We ran rev-vdW-DF2 on the reaction H2O* + O* → 2 OH* on Ru(0001) precovered with 11.8 O per nm² (1.02 nm² cell) (remark: not checked against measurements; the layer rearranges into a higher form than its reference, and a lower one may exist) and found that its reaction energy with each species adsorbed separately is 0.38 eV.